First-principles data

DFT-LDA gives neutral Co_Al in FeCo2Al4 (I4/mmm) (28-atom cell, chemical potentials of the pure elements) (remark: doubtful: it includes the strain energy of another functional's geometry) a formation energy of 1.7 eV.
r²SCAN gives neutral V_Ba (site 1 of 4) in Ba8SrPt4 (P-1) (26-atom cell, chemical potentials of the pure elements) a formation energy of 2.5 eV.
MACE-MPA-0 (machine-learned potential) predicts that a neutral S vacancy (site 1 of 10) in TiSn3NbS10 (P3m1) (45-atom cell, from the pure elements) (remark: doubtful: it includes the strain energy of another functional's geometry) has a formation energy of 1.3 eV.
rev-vdW-DF2 gives neutral V_Rh (site 3 of 3) in La2Rh4AlGe3 (P-4m2) (30-atom cell, chemical potentials of the pure elements) (remark: doubtful: it includes the strain energy of another functional's geometry) a formation energy of 1.4 eV.
GGA-PBEsol predicts that neutral V_N (site 3 of 4) in TaNb4CN4 (I4mm) (50-atom cell, chemical potentials of the pure elements) has a formation energy of 1.7 eV.
r2SCAN+D3(BJ) predicts that neutral V_K (8-fold site) in K2P3 (Fddd) (P-rich limit, 40-atom supercell) has a formation energy of 0.9 eV.
GGA-PBEsol gives neutral Hf_i in Hf6PdIn2 (P-62m) (27-atom cell, chemical potentials of the pure elements) a formation energy of 4.2 eV.
PET-OMAD-S (machine-learned potential) gives a neutral Sc vacancy (4-fold site) in Sc4S3 (Cmmm) (28-atom cell, Sc-rich) a formation energy of 2.1 eV.